First-principles data

Q: What does harmonic transition-state theory on optB88-vdW//rev-vdW-DF2 give for the reaction SiH3CH3* → CH3* + SiH3* on Si-terminated NbSi2(10-12) precovered with 7.8 CH3 per nm² (1.53 nm² cell) (remark: the same calculation in rev-vdW-DF2 missed its lab check on clean surfaces' barriers; the surface itself rearranges; the layer rearranges into a higher form than its reference, and a lower one may exist; the barrier may be far too high, as the path may not begin at the reactant's lowest pose; may include a further rebuilding of the surface; only an estimate, as no saddle converged)?
A: The log10 of the reverse rate constant in s⁻¹ at 300 °C, per site at unit coverages is 2.9.

Q: What does ωB97X-D3(BJ) give for the saddle point for the gas-phase Ti(NH₂)₂I₂ + NH₃ → Ti(NH₂)₃I + HI protonolysis reaction (singlet path)?
A: The length of the Ti-I bond being cleaved is 4.31 Å, the Mayer bond order of the breaking Ti–I bond is 0.04, the length of the H-N bond being cleaved is 1.61 Å, the Mayer bond order of the breaking H–N bond is 0.18, the forming Ti–N bond length is 1.93 Å and the Ti–N Mayer bond order (forming bond) is 0.94.

Task: estimate the DFT (PBEsol) result for planar-constrained hexagonal h-AlN with 33.3% of the cations replaced by Y (clamped to the wurtzite phase's (0001) plane at -2% biaxial strain, one quasi-random Al32Y16N48 cell) (remark: not checked against measurements).
Answer: a-axis lattice parameter 3.283 Å and unit-cell parameter c 5.089 Å

Q: What does HSE06-D3(BJ)//r2SCAN+rVV10 with a ωB97M-V cluster correction give for the reaction F* + H* → HF(g) (recombinative desorption) at neighbouring atoms of two dimers in one row (Ge-F and Ge-H) on 2×1-reconstructed Ge(001), otherwise H-terminated (2.56 nm² cell) (remark: not checked against measurements)?
A: The reaction energy including product desorption is 2.09 eV, the reaction energy to the adsorbed products, before desorption is 1.68 eV and the ΔE_des of the gaseous product is 0.41 eV.

Q: What does r2SCAN meta-GGA give for a Zn atom (bonded to 3 O; to 4 O without the defect; 2.11 Å from the defect) at an O vacancy (charge 0; the missing O was bonded to 1 In and 3 Zn; nearest metals Zn at 1.3 Å, Zn at 1.5 Å, Zn at 2.1 Å, In at 2.6 Å and In at 3.4 Å) in amorphous oxide of In and Zn in the atomic ratio 1:5 (remark: such values missed their lab check; a learned potential made the glass; includes a lasting rearrangement of the glass)?
A: The ⁶⁷Zn NQCC (C_Q) is 34.8 MHz and the asymmetry parameter of the nuclear quadrupole interaction is 0.56.

Task: estimate the r2SCAN molecular dynamics result for one impact of a neutral 25 eV Ar atom on AlN(0001) surface with NH₂ on 75 % of the outermost Al atoms and NH₃ on the remaining 25 % (incident along the normal, aimed at a point 0.1 Å from the highest Al atom, on a line that passes 0.75 Å from H 0.6 Å above the top and 0.90 Å from H 0.5 Å above the top, slab at 0 K, depths below the host's highest atom, negative above it) (remark: the total energy wasn't well conserved; one trajectory, not a mean).
Answer: PE gain (t = 1.2 fs) -0.02 eV, PE gain (t = 7.1 fs) 0.18 eV, PE gain (t = 13 fs) 2.09 eV, PE gain (t = 20.3 fs) 8.46 eV, PE gain (t = 32.4 fs) 9.06 eV and PE gain (t = 56.9 fs) 14.32 eV

Task: estimate the PBEsol ΔSCF on r2SCAN+rVV10 geometries result for an O atom (bonded to C; one of 3 alike) of intact adsorbed W(CO)6 on bare Co(0001) (coverage 1.19 per nm²) (remark: its lab check passed, but had no case like this; at best metastable, as a reacted form is lower; a charge-transfer final state, so the main line may lie higher).
Answer: O 1s BE (vs. E_F, one-point calibration to experiment) 532.33 eV

Task: estimate the ωB97M-V/SMD//B3LYP-D4 result for the aqueous cleavage of the Hf-N bond of Hf(NH2)3-NHHf(NH2)3 (a cluster model of a nitrogen-rich nitride of Hf) by HF2⁻ (3 further explicit waters, etchant at 1 mol/L, a path on which the metal first binds the new group) (remark: this method missed its lab check; includes the metal's uptake of water; the metal may hold too few waters; forms with a further bridge, which can be much lower, were left out).
Answer: relative Gibbs energy of TS4 (hydrogen transfer, 25 °C, separated reactants taken as zero) -397.5 kJ mol⁻¹, G(INT4) − G(separated reactants), bond intact, new non-aqua group on the metal, 25 °C -419.3 kJ mol⁻¹ and G(TS5, Hf–N cleavage) − G(separated reactants) at 25 °C -385.2 kJ mol⁻¹

Task: estimate the r2SCAN on r2SCAN+rVV10 geometries result for the reaction Si-O + HBr → Si-Br + H-O of one molecule with one Si-O bond in organosilicate glass (SiCOH) with one methyl group to three Si (modelled as Si30C10O55H30) (at the bond with the lowest transition state found) (remark: barely checked against measurements; the glass is a bond-switching model; probably about 0.2 eV too low, to judge by coupled cluster on molecules; the attacked bond doesn't fully break).
Answer: activation energy relative to the molecule's lowest-energy state next to the bond 1.15 eV

Task: estimate the DFT (PBEsol) result for a coherent periodic TiO₂/ZrO₂ multilayer in the anatase structure with (100)-oriented layers (2 and 2 cation planes in turn, stress-free, space group P2/c, the ideal anatase cell's axes, single domain at 0 K and fixed strain) (remark: the same calculation in r2SCAN+rVV10 missed its lab check).
Answer: ⟨ε_s⟩ 32.2, out-of-plane ε_s 27.8, ε_a(0) 27.8, b-axis static dielectric constant 40.3 and static permittivity parallel to the c axis 28.6

Task: estimate the PBEsol on r2SCAN geometries result for a substitutional lithium impurity at the rhodium site in rhodium aluminide (RhAl) (space group Pm3̄m, cubic) (rich limits set by the pure elements or spontaneous vacancies, ignoring other compounds) (remark: not checked against measurements).
Answer: heat of solution of bulk lithium at the Rh-rich limit 1.63 eV and heat of solution of bulk lithium at the Al-rich limit -0.30 eV

Q: What does PBEsol + defect scattering theory give for O at a vacancy of Pd near Pd on Al's site in Pd₂Al₃ (space group P3̄m1, trigonal) (replacing one 2d Al atom) (remark: not checked against measurements)?
A: The Tr(Δρ_0)/(3c) (c → 0) is 28.1 μΩ cm per at.%.

Q: What does r2SCAN+rVV10 give for an antiparallel bilayer of MgCl2 on HfS2 with its upper layer shifted 5/12 of the cell's long diagonal from AbC CbA stacking (sites lettered from the bottom, anions in capitals, strained to a common lattice, AbC AcB is at 1/3) (remark: not checked against measurements)?
A: The total energy minus that of the AbC AcB-stacked structure is 7.21 meV per unit cell, the interlayer distance between facing atomic planes is 3.166 Å and the electrostatic potential jump from the vacuum below to the vacuum above is 78.5 mV.

Task: estimate the DD-RSH-CAM result for a substitutional bismuth impurity at the molybdenum site in 2H-molybdenum diselenide (remark: not converged with the cell's size; spin-orbit coupling matters here, and is left out; a charge may not be stable; this method missed its lab check).
Answer: ε(−/2−) − E_v 1.14 eV and E_c − ε(−/2−) 0.24 eV

Task: estimate the r2SCAN+rVV10 result for a 4-atom Sb cluster on TiN(111), with a full layer of F in the places of the next N (lowest form found, unreacted with the surface) (remark: this method missed its lab check; rests on an intact structure that is metastable against reacting with the surface; an idealized termination).
Answer: binding energy per atom relative to isolated adatoms (positive = bound) 2.23 eV and energy to remove one atom from the cluster as an isolated adatom 3.77 eV

Q: What does HSE06 on r2SCAN geometries give for W substituting for Si at the 30° Shockley partial in silicon (Si) (space group Fd3̄m, cubic) (Burgers vector 1/6⟨112⟩, line along ⟨110⟩, glide plane (111), core structure: glide set, with its core atoms paired along the line, one defect per 15.4 Å of line) (remark: not checked against measurements)?
A: The equilibrium charge state q at the dislocation core for E_F = E_VBM + E_g/2 is 0.00 e, the thermodynamically stable defect charge state in bulk, midgap Fermi level is 0.00 e, the core-site defect level (+1/0) above bulk E_v is 0.50 eV, the core-site defect level (0/-1) above bulk E_v is 0.84 eV and the (0/-1) transition level above the bulk valence band maximum for the defect in bulk material is 1.11 eV.

Q: What does r2SCAN meta-GGA give for a Zn atom (with a share of the trapped electrons; neighbours O at 1.94 and 2.05 Å; H at 1.69 Å; nearest metal Ga at 2.46 Å; 1.45 Å from the defect) at an O vacancy with one H 2.2 Å away (charge -1; as H on metal; the missing O was bonded to 1 In, 1 Ga and 2 Zn; the metals nearest to the vacant site are Zn at 1.4 Å, Ga at 1.5 Å, Zn at 2.0 Å, In at 2.4 Å and Zn at 3.4 Å) in amorphous In-Ga-Zn oxide (In:Ga:Zn = 4:2:3) (remark: not checked against measurements; a learned potential made the glass; it may ionize in a larger cell; metals trap two of the electrons, and in HSE06 such forms are almost never as stable as charge +1; without the cell's charged background, about 0.2 eV higher per unit of positive charge; with the core hole its sign may differ)?
A: The initial-state contribution to the Zn 1s binding energy shift from the average over Zn atoms in the defect-free film is 0.91 eV and the initial-state ΔBE(Zn 1s) vs. the same atom without the defect is 0.39 eV.

Q: What does LAK on r2SCAN geometries give for an In atom (neighbours O at 2.10, 2.10, 2.12, 2.12 and 2.13 Å; nearest metal Ga at 3.23 Å; 4.43 Å from the defect) at an O vacancy holding one H (charge 0; as H on metal; the missing O was bonded to 3 Ga and 1 Zn; nearest metals Ga at 1.7 Å, Ga at 1.9 Å, Ga at 2.5 Å, Zn at 2.7 Å and Ga at 3.6 Å) in amorphous In-Ga-Zn oxide (In:Ga:Zn = 1:4:1) (remark: not checked against measurements; a learned potential made the glass; it may ionize in a larger cell; the isotropic part lacks core polarization; this form is never the stable one in HSE06)?
A: The Fermi contact term for ¹¹⁵In is 58.4 MHz, the principal value of A(¹¹⁵In) with the smallest magnitude is 57.8 MHz, the second-strongest principal hyperfine coupling to the indium-115 nucleus is 57.9 MHz and the ¹¹⁵In A-tensor principal value (largest by absolute value) is 59.6 MHz.

Q: What does DFT (PBEsol) give for structurally amorphous Rh₃₅Ta₆₅ (melt-quenched) (remark: a learned potential made the glass)?
A: The minimum Rh–Rh pair distance r_min is 2.53 Å, the min. Rh-to-Ta NN distance is 2.40 Å and the minimum Ta–Ta pair distance r_min is 2.50 Å.

Q: What does B2GP-PLYP-D3(BJ)//ωB97X-D3(BJ) give for gaseous Mo(NH3) (name: amminemolybdenum) (remark: not checked against measurements)?
A: The vertical photodetachment energy of the anion (loosely associated fragments) is 0.74 eV.

Q: What does HSE06 ΔSCF on r2SCAN geometries give for a lanthanum–germanium defect pair (La_Zr–Ge_Zr) in monoclinic zirconia (charge -1, atom: O with 3 Zr at 2.03 to 2.10 Å, 3.0 Å from the defect) (remark: such values missed their lab check)?
A: The O 1s binding energy shift with respect to the corresponding site in the pristine bulk is -0.95 eV and the O 1s core-level shift with respect to the site-averaged pristine bulk value is -0.70 eV.

Task: estimate the r2SCAN meta-GGA result for an oxygen–boron defect pair (O_As–B_Ga) in cubic gallium arsenide (charge +1, Cs symmetry, local vibrational mode: the 4th highest of 4) (remark: the structure may be metastable in r2SCAN).
Answer: harm. freq. 370 1/cm, harmonic wavenumber after ¹⁶O → ¹⁸O isotopic substitution of the defect's oxygen 364 1/cm and harmonic vibrational frequency with the defect's ¹¹B replaced by ¹⁰B 379 1/cm

Q: What does LAK on r2SCAN geometries give for an O atom (bonded to 4 In; 3.15 Å from the defect) at interstitial H (charge -1; as a hydroxyl; nearest metals In at 2.5 Å, In at 2.5 Å, In at 2.8 Å, In at 3.0 Å and In at 3.3 Å) in amorphous oxide of In and Ga in the atomic ratio 3:1 (remark: such values missed their lab check; a learned potential made the glass; it may ionize in a larger cell; metals trap two of the electrons, and in HSE06 such forms are almost never as stable as charge +1; includes a lasting rearrangement of the glass)?
A: The ¹⁷O C_Q is -2.40 MHz.

Task: estimate the r2SCAN+rVV10 result for a surface Si atom (bonded to 4 Ni and Si, and to N of the adsorbate; 0.2 Å above the adsorbate-free surface's top heavy atom) beside reacted SiMe3(NHSiMe3) (split into C3H9Si (on Si) and C3H10NSi (on Si)) on clean NiSi(010) surface (indexed in Pnma with b as the shortest axis) (coverage 0.44 per nm²) (remark: the thin slab distorts; the surface is metastable, as it has a lower form; other products may be lower).
Answer: shortest Si–Ni bond length 2.27 Å, Si-Ni bond length (max) 2.48 Å, Si-Si bond distance 2.50 Å and interatomic distance of the Si-N bond (substrate to adsorbate) 1.72 Å

Q: What does HSE06 on r2SCAN geometries give for an O atom (bonded to 3 In and 1 Zn at 1.92 to 2.26 Å) in amorphous multicomponent oxide with In, Ga and Zn cations in a mole ratio of 5:1:6 (defect-free, quenched sample 5) (remark: such values missed their lab check; a learned potential made the glass)?
A: The ¹⁷O C_Q is 2.58 MHz.

Q: What does r2SCAN meta-GGA give for the (11-20) surface of Y (space group P63/mmc) (16.6 Å slab, relaxed in the 1×1 cell, cut between atomic planes 1.84 Å apart, for the outermost Y atom) (remark: a lower, probably false magnetic state was set aside)?
A: The outward displacement from the ideal bulk position is -0.08 Å, the in-plane shift Δr_∥ from the bulk lattice site is 0.09 Å and the minimum Y-Y distance is 3.491 Å.

Task: estimate the RPBE on rescaled rev-vdW-DF2 geometries result for outdiffusion of oxygen at the NiSi₂(111) surface with Si termination (the most weakly bound atom of an adsorbed layer of 5.9 O atoms/nm² (3 per cell), with the others left on the surface, from its most stable site up to 2.58 Å deep to that on the surface) (remark: not checked against measurements; the layer reconstructs the surface, and other reconstructions may be lower; a whole plane shifted sideways, so it may depend on the slab's size; the saddle leads to a state with a displaced host atom; not the effective barrier, as the route passes a lower minimum that would trap the atom).
Answer: energy of the saddle point relative to the starting site, without zero-point energy 0.08 eV

Task: estimate the r2SCAN meta-GGA result for Mo_Si-V_Si pair in molybdenum disilicide (MoSi₂) (space group I4/mmm, tetragonal) (remark: this method missed its lab check on diffusion in compounds; uses lower magnetic states in which it wasn't relaxed; may not be converged with the cell's size).
Answer: effective formation energy at 300 °C and exact stoichiometry 5.70 eV

Q: What does r2SCAN meta-GGA give for a Ga atom (bonded to 4 O; 3.87 Å from the defect) at interstitial H (charge -1; as a hydroxyl; nearest metals Zn at 2.5 Å, Zn at 2.5 Å, Zn at 3.3 Å, Zn at 3.4 Å and Zn at 3.6 Å) in amorphous oxide of Ga and Zn in the atomic ratio 1:5 (remark: such values missed their lab check; a learned potential made the glass; it may ionize in a larger cell; metals trap two of the electrons, and in HSE06 such forms are almost never as stable as charge +1)?
A: The C_Q (e²qQ/h) of ⁷¹Ga is 10.7 MHz and the asymmetry parameter of the nuclear quadrupole interaction is 0.61.

Task: estimate the HSE06 hybrid DFT result for an As vacancy near the interface of HfO2 on In-terminated InAs(001) (8.1 Å into the InAs from interface 1, the upper cation-terminated (001) face of InAs against HfO2, at a site bonded to 4 In) (remark: one site in one model).
Answer: spin-only total magnetic moment of the supercell, charge state +2 1 μ_B, shortest In···In separation across the vacancy, charge state +2 4.47 Å and Hirshfeld spin moment of the In atom carrying the most spin, charge state +2 0.37 μ_B

Q: What does r2SCAN meta-GGA give for an In atom (bonded to 4 O; to 5 O without the defect; 2.61 Å from the defect) at an O vacancy holding two H (charge +2; as one H on metal and a hydroxyl; the missing O was bonded to 1 In, 1 Ga and 2 Zn; nearest metals Ga at 1.9 Å, Zn at 2.0 Å, In at 2.6 Å, Ga at 3.3 Å and Zn at 3.5 Å) in amorphous multicomponent oxide with In, Ga and Zn cations in a mole ratio of 1:1:4 (remark: not checked against measurements; a learned potential made the glass; the structure isn't a minimum in HSE06; without the cell's charged background, about 0.2 eV higher per unit of positive charge; with the core hole its sign may differ)?
A: The initial-state contribution to the In 1s binding energy shift from the average over In atoms in the defect-free film is 0.56 eV and the initial-state ΔBE(In 1s) vs. the same atom without the defect is 0.27 eV.

Q: What does harmonic transition-state theory on r2SCAN+rVV10//rev-vdW-DF2 give for Al(CH₃)₂Cl* dissociation to Al(CH₃)Cl* and CH₃* on Al-precovered, Al-terminated Al₃Ta(110) (17.2 added atoms/nm²) (1.4 nm² cell) (remark: the same calculation in rev-vdW-DF2 missed its lab check on clean surfaces' barriers; may be too fast, as any rise to the separated fragments isn't counted)?
A: The log10(k_1/s⁻¹), forward step, T = 200 °C is 8.8, the log10(k_1/s⁻¹), forward step, T = 300 °C is 9.4, the log10(k_1/s⁻¹), forward step, T = 400 °C is 9.7 and the log10 of the reactive sticking coefficient at 300 °C is -0.3.